DFT results

Within PET-OMat-S (machine-learned potential), TiTaNi2Al4 (Pmm2) is found to have a V/N of 15 Å³ per atom.
trigonal Sn3SSe3Te2 (P3m1) was studied in r2SCAN+rVV10, where its V/N equals 28 Å³ per atom.